1. HfSb2 (I4/mcm): HSEsol computed band-gap energy 0.00 eV
2. CaPd2Sn (R-3m), uniaxially strained by +3% along [1-100]: HSE06 average volume per atom 21.6 A^3/atom
3. Mn2WSi (Ama2): MACE-MPA-0 (machine-learned potential) G_VRH 109.2 GPa, isotropic Young's modulus in the Voigt–Reuss–Hill (VRH) scheme 277.9 GPa, highest Gamma-point phonon wavenumber of the calculated cell 348.2 cm^-1, Mn3Si–W3Si mixing energy (Pm-3n endmembers as reference) 15.21 meV per atom, VRH Poisson's ratio 0.272, polycrystalline P-wave velocity 5.709 km s⁻¹
4. InAlBAs3 (Pmn21): PET-OMAD-S (machine-learned potential) Debye temperature ΘD from the average sound velocity 338.8 K
5. HfZrNiS4 (Cm): r2SCAN+rVV10 formation energy from the elements -1.63 eV per atom
6. RbKZrF6 (P312): SCAN effective mass of electrons 0.76 m_0
7. Ga3Al2PAs4 (R3m): r²SCAN average volume per atom 22.3 A^3/atom
8. ordered Zr3Sn0.5Si0.5 (Pm-3): HSE06 incompressibility 107 GPa
9. KYIn2I3Cl3 (P1): LDA (remark: doubtful: it relaxed to a cell whose proportions differ from the given one's by over 8%) computed band-gap energy 2.41 eV
10. AuCu4In3 (Pmm2): r²SCAN D(E) averaged from about 0.4 eV below to about 0.4 eV above EF 0.384 states/eV per atom, highest Gamma-point phonon wavenumber of the calculated cell 258.8 cm^-1
11. NbVMo2 (P4/mmm): r²SCAN mass density 8.959 g/cc, mean nearest-neighbor separation 2.724 Å, lattice parameter a 4.443 Å, length of lattice vector c 3.153 Å, ⟨dNN⟩ (V site, 8-fold coordination) 2.724 Å
12. Ta6PtSn (Pm-3): SevenNet-0 (machine-learned potential) incompressibility 205 GPa